Computed values

Formula, Symmetry, System, Functional, Remark, Result
hexagonal Ge2Ni3Zr (10-10), P63/mmc, 3.4 Å slab, DFT (LDA), -, density of states within about 0.2 eV of the Fermi energy 0.849 states/eV per atom
monoclinic TlTe (thallium monotelluride), C2/c, "Cd replacing Tl, 1 of 16 replaced", DFT (r2SCAN), -, cell parameter a 14.77 Å; b-axis lattice constant 13.09 Å; unit cell dimension c 6.212 Å; average of the 10 shortest interatomic distances from the doping site 3.506 Å; relative change in volume per atom 0.954 %
GdCrO3, Pnma, "(100) surface, 11.0 Å film", DFT (PBEsol), not the ground state, average nearest-neighbour interatomic distance 1.995 Å; film thickness (nucleus to nucleus) 10.07 Å; minimum atomic pair distance r_min 1.865 Å
orthorhombic As4La2Ni3Ru, C222, "P replacing As (site 2 of 3), 1 of 12 replaced", hybrid DFT (HSE06), doubtful: it includes the strain energy of another functional's geometry, energy of substitution -0.31 eV
monoclinic Ge8S3Se4Te, Cm, "P replacing Se (site 2 of 4), 1 of 12 replaced", DFT (PBEsol), -, theoretical E_gap (HOMO-LUMO) 0.000 eV
trigonal C6Nb3Si2W, P3m1, "Sn replacing Si (site 1 of 2), 1 of 6 replaced", vdW-DF3-opt2, doubtful: it includes the strain energy of another functional's geometry, energy of substitution 1.33 eV
tetragonal Al2GaZr, I4/mmm, "Sn replacing Ga, 1 of 9 replaced", DFT (PBEsol), -, energy of substitution 0.37 eV
hexagonal Ga3PdRh2Sc3 (10-10), P-62m, 12.4 Å slab, r2SCAN+SOC, doubtful: it includes the strain energy of another functional's geometry, surface formation energy 1.80 J m-2
Li4SSe, P4/mmm, "neutral Se interstitial, 48-atom cell, from the pure elements", optB88-vdW, doubtful: it includes the strain energy of another functional's geometry, E_f 1.98 eV
ScGeTe, P4/nmm, "(100) surface, 5.7 Å film", DFT (PBEsol), -, surface formation energy 1.17 J m-2
Sc4AgCu2Ga, R-3m, "Pd substituting for Ag, 1 in 4", HSE12s, -, density of states within about 0.4 eV of the Fermi energy 0.566 states/eV per atom
monoclinic Ga2S3 (gallium sesquisulfide), Cm, "(010) surface plane, 5.5 Å slab", HSEsol, -, E_vac − E_CBM 4.04 eV